{"formula": "HfTaVO6", "sg": "P4_2nm, tetragonal", "case": "temperature: 300 K", "xc": "r2SCAN+U", "lattice thermal conductivity along the a axis within a single 100 nm grain [W/m·K]": 6.1, "grain-interior phonon thermal conductivity parallel to b at 100 nm grain size [W/m·K]": 6.1, "c-axis lattice thermal conductivity of a single 100 nm grain [W/m·K]": 4.6}
{"formula": "Na2Mg(SeO4)2·2H2O", "sg": "P-1, triclinic", "case": "temperature: 300 K", "xc": "r2SCAN", "lattice thermal conductivity along the a axis within a single 100 nm grain [W/m·K]": 2.0, "grain-interior phonon thermal conductivity parallel to b at 100 nm grain size [W/m·K]": 1.7, "c-axis lattice thermal conductivity of a single 100 nm grain [W/m·K]": 1.2}
{"formula": "Ca5Ge2P6", "sg": "Pbam, orthorhombic", "case": "temperature: 300 K", "xc": "r2SCAN", "lattice thermal conductivity along the a axis within a single 100 nm grain [W/m·K]": 2.2, "grain-interior phonon thermal conductivity parallel to b at 100 nm grain size [W/m·K]": 1.4, "c-axis lattice thermal conductivity of a single 100 nm grain [W/m·K]": 4.2}
{"formula": "SmEr3S6", "sg": "P2_1/m, monoclinic", "case": "temperature: 300 K", "xc": "r2SCAN", "lattice thermal conductivity along the a axis within a single 100 nm grain [W/m·K]": 1.6, "grain-interior phonon thermal conductivity parallel to b at 100 nm grain size [W/m·K]": 3.2, "c-axis lattice thermal conductivity of a single 100 nm grain [W/m·K]": 2.0}